Crystal  System  Method  Remark  C_Q (e²qQ/h) of ¹⁷O [MHz]
a-InGaZnO4 model prepared by cooling at 3 K/ps  O atom (bonded to 1 In, 1 Ga and 2 Zn at 1.94 to 2.14 Å), defect-free, quenched sample 8  r2SCAN with semicore states  such values missed their lab check; a learned potential made the glass  2.33